The point defect Nb_W (site 2 of 2) in C4HfW3 (P-1) (substituted fraction x = 1/12) was studied in SCAN+rVV10 (remark: doubtful: the cells may differ in a second way, such as a distortion that only some of them made, so their differences needn't come from the stated change), where its DOS within ~0.4 eV of EF equals 0.283 states/eV per atom.
Within HSEsol, the point defect Va_Al⁰ (7-fold site) in Al7CaCu2Y2 (C2/m) (36-site supercell) is found to have a DOS within ~0.4 eV of EF of 0.359 states/eV per atom.
Within WC, Co9Se8 (I4/mmm) is found to have a DOS within ~0.4 eV of EF of 0.551 states/eV per atom.
Within r2SCAN+SOC, the point defect Va_Pd⁰ (site 1 of 5) in AuNbPd14 (P4/mmm) (32-site supercell) is found to have a DOS within ~0.4 eV of EF of 1.041 states/eV per atom.
Sc substituting for Y (6-fold site) in Y7RuI12 (R-3) (1 in 14) was studied in GGA-PBEsol, where its DOS within ~0.4 eV of EF equals 0.541 states/eV per atom, its spin polarization near the Fermi level equals -14.84 %, its net spin magnetization integrated over the cell equals 1.705 μB and its max. atomic spin moment ms equals 0.399 μB.
Within GGA-PBEsol, Pd25Ta9Zn2 (C2) (long dopant–dopant distance) is found to have a DOS within ~0.4 eV of EF of 0.445 states/eV per atom and a defect pairing energy (negative when pairing is favourable) of 0.423 eV.
The point defect Ba_La in Al4Au3GaLa2 (C222) (substituted fraction x = 1/6) was studied in GGA-PBEsol, where its DOS within ~0.4 eV of EF equals 0.475 states/eV per atom.
Within GGA-PBEsol, the point defect Ga_Si in HfNi4Si2 (P42/mnm) (substituted fraction x = 1/8) is found to have a DOS within ~0.4 eV of EF of 0.749 states/eV per atom.